Calculated properties

| compound | space group | theory | remark | result |
|---|---|---|---|---|
| Ba3Sr2Fe3O12 | P4/mmm | r2SCAN+U | - | atomic volume 13.5 Å^3/atom |
| Heusler SnPd2Tm | - | PBE | - | ΔE_f -0.88 eV atom⁻¹ |
| YbNiBiF | P4/nmm | r2SCAN | the magnetic order is undecided | max. atomic moment 0.61 Bohr magnetons; saturation magnetization 0.13 T; absolute spin polarisation at the Fermi level 41 %; energetic preference for ferromagnetism over the lowest-lying alternative ordering 0.0 meV per magnetic atom |
| intermetallic Li5Pd6In5 | Pmmm | the learned potential PET-MAD, at its own relaxed structure and not DFT's | - | MLIP-relaxed volume 16.39 Å^3/atom; E_form (relaxed and evaluated with an ML potential) -0.540 eV atom⁻¹; energy above hull (E_hull) from relaxation with only a machine learning interatomic potential 47 meV atom⁻¹ |
| LaPdHg | P-62m | r2SCAN | - | modulus of rigidity 25 GPa; Young's modulus E 68 GPa |
| lanthanum europium titanium oxide (LaEuTi2O6) | Imm2 | r2SCAN | the magnetic order is undecided | net magnetization 0.66 Bohr magnetons per atom |
| strontium rhenium oxide (SrReO3) | Imma | BEEF-vdW | - | ΔE_f -2.07 eV atom⁻¹ |
| cerium gold antimonide (CeAu6Sb) | Fm-3m | r2SCAN | - | net magnetization 0.00 Bohr magnetons per atom |